We ran rev-vdW-DF2 on an Al-for-Cd substitution in trigonal CdGe2SiTe5 in P3m1 (1 in 4) and found that its length of lattice vector a is 4.116 Å, its c-axis lattice parameter is 16.59 Å, its average distance from the impurity site to the 6 nearest atoms is 2.835 Å and its volume change per atom is -0.143 %. When AlNbAs2Br2 in Pm is calculated with PET-MAD-S 1.6+D3(BJ) (machine-learned potential), the lowest zone-center optical phonon frequency (negative if imaginary) is 67.88 cm-1. We ran PBE0@PBE on an isolated sheet of 1T-HfSe2 in P-3m1 (1 layer) and found that its VBM depth below vacuum is 6.29 eV. We ran PBE on the tetragonal Ba3ZnP2S(110) surface in P4/mmm (16.5 Å film) and found that its VBM depth below vacuum is 3.36 eV. When a neutral Mo-on-Se antisite (next to 2 Mo and 1 W) in orthorhombic WMoSe4 in Pmma (24-atom cell) is calculated with rVV10, the mean radial displacement of the defect's first coordination shell (positive outward) is -0.066 Å and the maximum host-atom displacement is 0.072 Å. When a neutral Si vacancy (10-fold site) in rhombohedral TiCoGe2Si2 in R3m (24-atom cell, from the pure elements) is calculated with MS2 (remark: doubtful: it includes the strain energy of another functional's geometry), the defect formation enthalpy ΔHf is 2.00 eV. When tetragonal Sn3Si in P-4m2 is calculated with GFN1-xTB (tight binding), the cell volume per atom is 30.6 Å^3/atom. When the monoclinic HfTiO4(100) surface in P21 (14.8 Å film) is calculated with HSE06, the VBM depth below vacuum is 8.30 eV.